Calculated properties

formula  space group  theory  remark  net magnetic moment [μB per atom]
Sc₂Zn₂O₅  Pc  DFT (r2SCAN)  -  0.00
AlNiBa₂N₃  P2₁/c  DFT (r2SCAN)  -  0.00
MgHfVN3  C2/m  DFT (r2SCAN)  -  0.00
AlCo₂LaO₅  P-1  r²SCAN+U  -  0.00
MgSc₅Si  P2₁/m  DFT (r2SCAN)  the magnetic order is undecided  0.00
NiPrSb  F-43m  DFT (r2SCAN)  4f moments left out  0.00
Nb₂NiF₁₂  R-3  r²SCAN+U+rVV10  the magnetic order is undecided  0.13
MgLi₅SbTe₂  P3m1  r²SCAN+rVV10  -  0.00
SrMg3In  Pnma  DFT (r2SCAN)  -  0.00
Ge₂RuO₆  P-31m  DFT (r2SCAN)  the magnetic order is undecided  0.00
AuMgCuO₂  Amm2  DFT (r2SCAN)  the magnetic order is undecided  0.00
CuAuCdO  Pbcm  DFT (r2SCAN)  -  0.00
IrCu₂Sr₂O₅  P2/m  DFT (r2SCAN)  the magnetic order is undecided  0.10
Be₆BO₆N  R3m  DFT (r2SCAN)  -  0.00
WAu₂SiTe₅  P-1  r²SCAN+rVV10  -  0.00
Ba2La2NiAs4  P-6m2  DFT (r2SCAN)  -  0.18
chromium antimonate  Pna2₁  r²SCAN+U  -  0.00
FeCrTe5  Cmcm  r²SCAN+rVV10  the magnetic order is undecided  0.00
GaRhSr₂  R3m  r²SCAN+rVV10  -  0.00
Rh₂Si₂Se  P2/m  r²SCAN+rVV10  -  0.00
CrMoTi₂  F-43m  DFT (r2SCAN)  -  0.00
Mo3O5  P-1  hybrid DFT (HSE06)  -  0.00
VScN₂  Fd-3m  DFT (PBEsol)  the magnetic order is undecided  0.00
Cr₂Ni₂Se₅  P3  r²SCAN+rVV10  the magnetic order is undecided  0.56